At the SevenNet-l3i5+D3(BJ) (machine-learned potential) level, the neutral S vacancy (site 3 of 6) in trigonal ordered Hf0.75Zr0.25S1.5Se0.5 [P3m1] (pure-element reservoirs, 48-atom supercell) shows a defect formation energy of 3.84 eV.
According to vdW-DF-cx, a neutral K vacancy (8-fold site) in K2As3 [Fmmm] (30-atom cell, K-rich) (remark: doubtful: it includes the strain energy of another functional's geometry) has a defect formation energy of 2.07 eV.
According to SevenNet-0 (machine-learned potential), the neutral C vacancy (site 1 of 2) in monoclinic Zr6C3O2 [C2/m] (pure-element reservoirs, 33-atom supercell) has a defect formation energy of 2.23 eV.
According to MACE-MPA-0 (machine-learned potential), neutral Ta on the Co site in hexagonal TaCo [P6_3/mmc] (36-atom cell, Co-rich growth conditions) has a defect formation energy of 1.42 eV.
According to HSE, a neutral Ag-on-Sn antisite in BaAgSn [P4/nmm] (24-atom cell, from the pure elements) (remark: doubtful: it includes the strain energy of another functional's geometry) has a defect formation energy of 0.64 eV.
At the GAM level, a neutral Ga vacancy (next to 4 N) in Ga3N2As [P63mc] (48-atom cell, from the pure elements) (remark: doubtful) shows a defect formation energy of 1.76 eV.
According to MS-PBEl, a neutral O vacancy in LuVNO [P4/mmm] (32-atom cell, from the pure elements) (remark: doubtful: it includes the strain energy of another functional's geometry) has a defect formation energy of 5.22 eV.
According to SevenNet-0 (machine-learned potential), the neutral Cl vacancy in trigonal CsInVCl6 [P312] (pure-element reservoirs, 27-atom supercell) (remark: not the ground state) has a defect formation energy of 2.15 eV.
At the HSE level, a neutral C interstitial in HfNbN2 [P-6m2] (48-atom cell, from the pure elements) (remark: doubtful: it includes the strain energy of another functional's geometry) shows a defect formation energy of 4.88 eV.
At the MS1 level, a neutral Al interstitial in BaPt4Al6 [P-6m2] (33-atom cell, from the pure elements) (remark: doubtful: it includes the strain energy of another functional's geometry) shows a defect formation energy of 2.41 eV.
According to r2SCAN+D3(BJ)-ATM, neutral Zr on the In site in Heusler ZrAu2In (pure-element reservoirs, 32-atom supercell) has a defect formation energy of 0.09 eV.
At the HSE level, neutral Ga on the Rh site (5-fold site) in tetragonal Sr2Rh3CuGa4 [P-4m2] (pure-element reservoirs, 30-atom supercell) (remark: doubtful: it includes the strain energy of another functional's geometry) shows a defect formation energy of 1.06 eV.
According to HSE, the neutral C vacancy (next to 4 Hf and 2 Ti) in tetragonal ordered Hf0.2Ti0.8C [I4/mmm] (pure-element reservoirs, 50-atom supercell) (remark: doubtful: it includes the strain energy of another functional's geometry) has a defect formation energy of 0.51 eV.
According to HSE, neutral Ca on the Bi site in orthorhombic Ca5Si2Bi [Fmmm] (pure-element reservoirs, 32-atom supercell) (remark: doubtful: it includes the strain energy of another functional's geometry) has a defect formation energy of 4.57 eV.
According to vdW-DF-C09, the neutral As vacancy (site 1 of 6) in monoclinic InGaAl4As6 [Cm] (pure-element reservoirs, 36-atom supercell) (remark: doubtful: it includes the strain energy of another functional's geometry) has a defect formation energy of 3.65 eV.
At the r²SCAN level, neutral Ac on the K site in rhombohedral KAcSeTe [R3m] (pure-element reservoirs, 28-atom supercell) shows a defect formation energy of 0.47 eV.
According to r²SCAN, a neutral interstitial B atom in CsCl-type CaPd (32-atom cell, Ca-rich growth conditions) has a defect formation energy of 1.46 eV.
At the GGA-PBEsol level, a neutral Ga vacancy (5-fold site) in Ba2MgGa3Al4 [P-4m2] (30-atom cell, from the pure elements) shows a defect formation energy of 1.93 eV.
At the PET-OMat-S+D3(BJ) (machine-learned potential) level, the neutral Ga vacancy (next to 1 As and 3 P) in monoclinic Ga6P5As [P2] (pure-element reservoirs, 24-atom supercell) shows a defect formation energy of 3.98 eV.
At the r²SCAN level, the neutral Au vacancy in triclinic MgAuF5 [P-1] (pure-element reservoirs, 28-atom supercell) (remark: doubtful: it includes the strain energy of another functional's geometry) shows a defect formation energy of 6.58 eV.
At the GGA-PBEsol level, the neutral Pt vacancy in cubic MoCo4Pt [F-43m] (pure-element reservoirs, 24-atom supercell) shows a defect formation energy of 3.14 eV.
According to HSE, neutral As on the P site (site 2 of 2) in monoclinic In5NP2As2 [Cm] (pure-element reservoirs, 30-atom supercell) (remark: doubtful: it includes the strain energy of another functional's geometry) has a defect formation energy of 0.00 eV.
According to r²SCAN, neutral Sn on the Mg site (next to 7 Mg and 5 Sn) in orthorhombic Mg4Sn3 [Immm] (35-atom cell, Mg-rich growth conditions) has a defect formation energy of 0.67 eV.
At the r²SCAN level, the neutral S vacancy (site 5 of 5) in monoclinic Pb5Sn2S5Se2 [Cm] (pure-element reservoirs, 42-atom supercell) shows a defect formation energy of 2.23 eV.